compound & space group & system & theory & remark & substitution energy E$_{sub}$ [eV] \\
\hline
intermetallic Mo$_{7}$W & Im$\bar{3}$m, cubic & gold-for-tungsten substitution ($\mathrm{Au_{W}}$), substitution level 1/4 & GGA-PBE & doubtful: it includes the strain energy of another functional's geometry & 1.3 \\